Computed values

We ran r2SCAN on HSE06 geometries on a Mg-site vacancy in magnesium oxide (MgO) (charge 0, spin 1, about D4h symmetry, nucleus: Mg with 6 O at 2.01 to 2.23 Å, 2.23 Å from the atom with the most spin, mean of 2 alike) (remark: HSE06, which gave the structure, may spread the hole too far; the isotropic part lacks core polarization) and found that its ²⁵Mg isotropic hyperfine coupling constant is 2.18 MHz and its dipolar hyperfine constant b(²⁵Mg) with A∥ = a + 2b is -0.33 MHz.